{"compound": "monoclinic TiBa₂O₄", "system": "O vacancy, on the 4e position, fractional coordinates 0.33, 0.24, 0.81", "method": "hybrid DFT (HSE06)", "transition level above valence band (+2/+1) [eV]": 3.45, "transition level below conduction band (+2/+1) [eV]": 2.32, "transition level above valence band (+1/0) [eV]": 3.93, "transition level below conduction band (+1/0) [eV]": 1.84, "transition level above valence band (0/-1) [eV]": 5.35, "transition level below conduction band (0/-1) [eV]": 0.42}
{"compound": "In₂AuNi", "space_group": "P3̄m1", "system": "(0001) face, terminated by Au over In and, on the other side, terminated by In over Ni", "method": "DFT (r2SCAN)", "mean surface energy [J/m²]": 1.22, "mean tensile surface stress averaged over directions [N/m]": 0.3}
{"compound": "NiScC₂", "space_group": "P4/nmm", "system": "(001) face, terminated by ScC over C", "method": "DFT (r2SCAN)", "tensile surface stress averaged over directions [N/m]": 3.9}
{"compound": "3C-SiC", "space_group": "F-43m", "system": "Al on Si's site next to C on Si's site", "method": "hybrid DFT (HSE06)", "remark": "Al_Si(0) may not be converged", "binding energy (positive if they attract) (Fermi level at the valence band's top) [eV]": 0.25, "binding energy (positive if they attract) (between neutral defects) [eV]": 0.22}
{"compound": "AlCuPdSr", "space_group": "R3m", "system": "(101̄1) face, terminated by Cu over Sr", "method": "DFT (r2SCAN)", "work function [eV]": 3.37}
{"compound": "HfY₂O₅", "space_group": "Cmcm", "system": "(100) face, terminated by HfY2O5 over HfY2O5, from the bulk band edges", "method": "DFT (r2SCAN)", "electron affinity [eV]": 0.86}
{"compound": "Ca₃Na₂Si₆O₁₆", "space_group": "P1̄", "system": "Na on the Ca site, 2i site at (0.47, 0.62, 0.62), under the growth conditions most favorable for the defect", "method": "r2SCAN with HSE06 band edges", "remark": "further charges may be stable", "formation energy with Fermi level at valence band top (charge 0) [eV]": 1.26, "formation energy with Fermi level at valence band top (charge -1) [eV]": 3.07}
{"compound": "In₃Ru", "space_group": "P4₂/mnm", "method": "r2SCAN with HSE06 band edges", "p type limit above valence band [eV]": -0.58, "n type limit below conduction band [eV]": -0.56}
{"compound": "KHC₂O₄", "space_group": "P2₁/c", "system": "(010) face, terminated by KO over O", "method": "r2SCAN+rVV10", "outer atoms move out from slab middle (O) [Å]": 0.00, "outer atoms move out from slab middle (K) [Å]": -0.15}
{"compound": "TlKO₂", "space_group": "R3̄m", "system": "Tl vacancy", "method": "r2SCAN with HSE06 band edges", "unpaired electrons (charge +2)": 1, "unpaired electrons (charge +1)": 0.00, "unpaired electrons (charge -3)": 0.00}
{"compound": "Sr3V2O8", "space_group": "R-3m", "system": "neutral O vacancy, site 6c at 0 0 0.32, O-rich", "method": "DFT (r2SCAN)", "unrelaxed formation energy [eV]": 5.73, "change of net moment [μB]": 0.0}
{"compound": "ZnO", "space_group": "P6₃mc", "system": "Zn-vacancy-assisted migration of Zn-site Ni, wurtzite, doubly negative, unpaired electrons: 2", "method": "DFT (r2SCAN)", "migration barrier (within the (0 0 1) plane) [eV]": 0.96, "top of the highest hop in which the guest moves [eV]": 0.77, "upper bound on the migration barrier (in all three dimensions) [eV]": 1.03}
{"compound": "PdTiGe", "space_group": "Pnma", "system": "(001) face, terminated by Pd over Ge", "method": "DFT (r2SCAN)", "surface energy [J/m2]": 1.95}
{"compound": "K₂Zn(H₂P₂O₇)₂·2H₂O", "space_group": "P1̄", "system": "Nd substituting for Zn", "method": "hybrid DFT (HSE06)", "remark": "4f levels left out", "transition level above valence band (+1/-1) [eV]": 5.22, "transition level below conduction band (+1/-1) [eV]": 1.91}
{"compound": "Cu2TiS3", "space_group": "C2/m", "system": "(20-1) surface, ending in S over S and Ti, from the bulk band edges", "method": "hybrid DFT (HSE06)", "electron affinity [eV]": 4.84}
{"compound": "Sr₆YFeB₆O₁₈", "space_group": "R3̄", "system": "neutral B vacancy, at the B-rich extreme", "method": "r2SCAN+U", "defect formation energy [eV]": 9.02}